Simulation summary

Compound; Space group; System; Theory; Remark; Result
wurtzite gallium(III) nitride; P6₃mc, #186; In on the Ga site paired with Mg on the Ga site, charge -1, atom: N with 2 Ga at 1.89 Å, 1 Mg at 2.02 Å and 1 In at 2.08 Å, 2.0 Å from the defect; HSE06 ΔSCF on r2SCAN geometries; such values missed their lab check; N 1s core-level shift relative to the perfect crystal -1.21 eV
hydroxylated monoclinic HfO2(001), with 7.6 bridging OH per nm²; -; "C atom (bonded to O and 2 C; one of 2 alike) of intact adsorbed acetylacetone (enol), coverage 0.95 per nm²"; r2SCAN ΔSCF on r2SCAN+rVV10 geometries; "not checked against measurements; at best metastable, as a reacted form is lower"; initial-state part of the C 1s shift (relative to C bonded to O and 2 C in gaseous Hacac, C-O 1.25 Å, C-C 1.43 to 1.50 Å) 0.89 eV
hydrogen interstitial (H_i) in a-In-Ga-Zn-O with In:Ga:Zn = 1:2:1; -; independent structural model 2 with 171 atoms; HSE06 + transition-state theory with r2SCAN prefactors; "a learned potential made the glass; the activation energy is too high, to judge by measurements"; "log10(D [cm²/s]) (q = +1, T = 100 °C) -19.0; log10(D [cm²/s]) (q = +1, T = 200 °C) -15.4; log10(D [cm²/s]) (q = +1, T = 300 °C) -13.1; log10(D [cm²/s]) (q = +1, T = 400 °C) -11.5"
diamond cubic Si; Fd-3m; C on Si's site next to interstitial Co, net spin 2 μB at charge +1 and 1 μB at charge 0; DD-r2SCAN; "the pair isn't bound at some charges; from an extrapolated curve; such barriers missed their lab check, and real ones can be far lower"; "classical barrier for electron capture at charge state +1 (configuration-coordinate diagram) 0.11 eV; classical thermal barrier for hole capture from the 1D configuration-coordinate model, starting charge state 0 0.03 eV"
amorphous Ga-Zn-O with Ga:Zn = 1:1; -; "O atom (neighbours Ga at 1.83 Å (which has 4 O), Zn at 1.94 Å (4 O), Zn at 2.02 Å (4 O); 3.4 Å from the defect) at an O vacancy (charge 0; the missing O was bonded to 1 Ga and 3 Zn; nearest metals Ga at 1.6 Å, Zn at 1.8 Å, Zn at 2.5 Å, Zn at 2.7 Å and Ga at 3.6 Å), broadened by 1 eV, energy scale aligned to the experimental peak of ZnO"; r2SCAN with a full core hole; "such values missed their lab check; a learned potential made the glass"; "onset energy of the oxygen K-edge NEXAFS spectrum at the 0.25 Mb level 531.78 eV; O K-edge XAS centroid (528–548 eV) 538.87 eV; oxygen K-edge absorption peak energy (1st of 3 peaks) 534.5 eV; O K-edge XAS peak position (peak 2 of 3) 538.0 eV; O K-edge absorption peak energy (3rd of 3 peaks) 543.6 eV"
amorphous In-Zn oxide (In:Zn = 2:1); -; "H atom (neighbours Zn at 1.59 Å (which has 4 O), Zn at 2.25 Å (5 O); nearest O at 2.67 and 2.73 Å) at interstitial H (charge -1; as H on metal; nearest metals Zn at 1.6 Å, Zn at 2.2 Å, Zn at 2.7 Å, In at 2.8 Å and Zn at 3.0 Å)"; r2SCAN meta-GGA; "such values missed their lab check, which had only other elements; a learned potential made the glass; usually not the lowest form at this charge; includes a lasting rearrangement of the glass"; "quadrupolar coupling C_Q(²H) 0.061 MHz; quadrupole asymmetry parameter η 0.05"
gaseous BMe2(StBu); -; name: (tert-butanethiolato)dimethylborane; binary-encounter-Bethe (BEB) theory on G0W0 levels//ωB97X-D3(BJ); this method missed its lab check; total electron-impact ionization cross section at the peak 24.3 Å²
a-InGaZnO (In:Ga:Zn = 2:1:2); -; "Ga atom (bonded to 4 O; 3.88 Å from the defect) at interstitial H (charge +1; as a hydroxyl; nearest metals Zn at 2.5 Å, In at 2.7 Å, Zn at 2.7 Å, In at 2.8 Å and In at 3.5 Å)"; LAK on r2SCAN geometries; "such values missed their lab check; a learned potential made the glass; includes a lasting rearrangement of the glass"; quadrupole interaction constant C_Q of the ⁷¹Ga nucleus -12.0 MHz
Ta(NMe2)5 adsorbed on bare NiSi(010), in the setting Pnma, whose b is the shortest axis; -; coverage 0.44 per nm², reacted: split into TaC8H24N4 (on Ni and Si) and C2H6N (on Ni and Si), 1 Ta-N bond opened; r2SCAN+rVV10; "not checked against measurements; the thin slab distorts; the surface is metastable, as it has a lower form; other products may be lower"; energy change on reactive adsorption of the gas-phase molecule (negative if exothermic) -2.92 eV
aluminium nitride; P6₃mc, #186; Na substituting for Al at a mixed (a+c) threading dislocation, b = (1/3)⟨11-23⟩, u = [0001], gliding on (11̄00), lowest-energy core of those found, linear defect density 1/(10.0 Å); r2SCAN meta-GGA; -; "d_NN(Na) at the dislocation core, q = -2 2.29 angstrom; Loewdin partial charge of the sodium atom at the dislocation core, for overall defect charge -2 0.82 e; distance of the lowest-energy site from the dislocation core centre, charge state -2 3.3 angstrom; excess Voronoi volume of its most stable site in the clean dislocation core, for charge state -2 12.3 %"
HBr/hydroxylated m-ZrO₂(001), bridging OH density 7.5 nm⁻²; -; coverage 0.93 per nm², reacted: split into Br (on Zr) and H (on O), 1 Br-H bond opened; r2SCAN+rVV10; "not checked against measurements; other products may be lower"; energy change on reactive adsorption of the gas-phase molecule (negative if exothermic) -1.62 eV
Pt₂Al₃; P3̄m1, #164; freestanding 1.06 nm (011̄2) film, number of atomic layers N = 15; PBEsol + non-self-consistent spin-orbit coupling on rescaled r2SCAN geometries; -; N(E_F) 0.276 states/(eV atom)
vacancy-compensated Y-doped Pca2₁ HfO₂, Y on 12.5% of cation sites and vacancies on 3.12% of O sites; -; (111) film, in-plane biaxial strain -2%, a single quasi-random Hf₂₈Y₄O₆₂ configuration, best (lowest) unconstrained path found for reversing P in 32 f.u.; HSE06 on r2SCAN+rVV10 geometries; not checked against measurements; ferroelectric switching barrier 61.0 meV per formula unit
C_3≡C• near the diamond(111) interface with SiO₂; -; 0.9 Å into the diamond from interface 1; HSE06 hybrid DFT; "one site in one model; this method failed its lab check on Si and SiC"; "vertical level above valence band of diamond (charge 0 to -1) 3.51 eV; relaxation energy after the vertical transition from charge 0 to -1 0.32 eV; vertical level above valence band of diamond (charge -1 to 0) 2.83 eV; relaxation energy after the vertical transition from charge -1 to 0 0.36 eV; configuration coordinate displacement ΔQ for the 0/-1 transition 0.7 amu^½ Å"
CCHCH₂CCCHCHC* on O-precovered Rh(211), 5.6 O nm⁻²; -; 1.07 nm² of surface per periodic cell; rev-vdW-DF2; "the surface itself rearranges; the layer rearranges into a higher form than its reference, and a lower one may exist; the search may have missed a lower arrangement of the layer"; "minimum bond length from adsorbed-species carbon to surface rhodium 1.94 angstrom; longest carbon-carbon bond length in the adsorbate 1.55 angstrom"
substitutional Ru_Sc at the coincidence boundary between Al₃Sc (111) and two graphene sheets; -; area per solute 0.87 nm², commensurate at 3:16 surface cells, twist angle of 30°, in-plane strains of 1.8% and 1.8% in the graphene; RPBE+D4; "not checked against measurements; an idealized interface, with no sites tried inside the graphene"; min E_seg vs. substitutional solute in bulk Al₃Sc (E_seg < 0: segregation favored) -0.94 eV
adsorbate-free Ti(0001) surface; -; ordered monolayer of the phosphonic acid C10H6F17O3P (R-PO(OH)2 → RPO3H* + ½ H2, R = 1H,1H,2H,2H-perfluorodecyl), coverage 3.37 molecules nm⁻², 1 per surface cell; BEEF-vdW on rev-vdW-DF2 geometries; "this kind of calculation missed its lab check; r2SCAN+rVV10's magnetism here may be an artefact; such changes were mostly too negative; a packing with broken molecules is lower, so the layer may not last; without spin, though the layer may be magnetic"; Φ_coated − Φ_uncoated -0.99 eV
quartz (silicon dioxide); P3₂21, #154; Ir on the Si site, charge -1, spin 1, about C2 symmetry, nucleus: Si with 4 O at 1.60 to 1.62 Å, 3.03 Å from the atom with the most spin, mean of 2 alike; HSE06 hybrid DFT; the isotropic part lacks core polarization; "²⁹Si A-tensor principal component of least magnitude 2.32 MHz; ²⁹Si hyperfine parameter A_2 (principal values ordered by magnitude) 3.57 MHz; ²⁹Si principal hyperfine coupling constant of largest magnitude 4.14 MHz"
hydrogen interstitial (H_i) in a-In-Al-Zn-O with In:Al:Zn = 3:1:2; -; independent structural model 2 with 154 atoms; HSE06 hybrid DFT; "a learned potential made the glass; not checked against measurements; the RPA puts such levels lower in energy"; "charge transition level ε(+1/-1) below the CBM using the lowest-energy site of each charge state (-1 state restricted to the hydride) -0.94 eV; depth of the thermodynamic transition level ε(+1/-1) below the CBM, using the most stable site for each charge -0.52 eV"
Ti-O bond breaking by aqueous H₂O₂ in the Ti(OSiH₃)₂(OH)-OSiH₃ cluster model of Ti silicate without splitting the etchant's O-O bond; -; with 3 extra explicit water molecules and 1 M etchant, route where the new group first attaches to the metal; LC-ωPBE-D3(BJ)/SMD//B3LYP-D4; "this method missed its lab check; in ωB97M-V/SMD it lies below a neighboring minimum, so is no barrier from that side; includes the metal's uptake of water; the metal may hold too few waters; forms with a further bridge, which can be much lower, were left out"; G_rel of the 4th TS (H transfer, 25 °C, zero at separated reactants) 7.4 kJ mol⁻¹
amorphous InGaZnO₄ quenched at 270 K/ps; -; "O atom (bonded to 1 Ga and 3 Zn; 3.16 Å from the defect) at interstitial H (charge +1; as a hydroxyl; nearest metals Zn at 2.3 Å, Zn at 2.6 Å, In at 2.7 Å, Ga at 2.7 Å and Zn at 2.7 Å)"; r2SCAN meta-GGA; "such values missed their lab check; a learned potential made the glass"; "C_Q(¹⁷O) -2.36 MHz; quadrupole asymmetry parameter η 0.30"
bixbyite indium sesquioxide; Ia3̄, #206; Bi on the In site, defect charge +1, S = 1/2, In position (6 × O, d_avg = 2.19 Å), ~C2 point symmetry; HSE06 hybrid DFT; -; "total spin population on the Bi atoms 0.19 electrons; total spin population on the In atoms 0.01 electrons; total spin population on the O atoms 0.80 electrons"
polar o-ZrO₂ co-doped on the cation sublattice with Ge (6.25%) and Ce (6.25%); -; 0 GPa, Zr₂₈Ge₂Ce₂O₆₄ quasirandom supercell, single configuration; r2SCAN+rVV10; -; "unit-cell volume per cation site 34.33 Å³; average polar distortion amplitude per anion, measured from the fluorite positions 0.217 angstrom"
Mo; Im-3m; B-N pair (interstitial B and interstitial N), 108-site supercell, 2.45 Å apart, sharing 1 host neighbour, B beside 6 Mo, N beside 4 Mo; PBEsol on rescaled r2SCAN geometries; "not checked against measurements; the interaction reaches far, so further shells and periodic images may matter"; E_b (positive if bound) -0.494 eV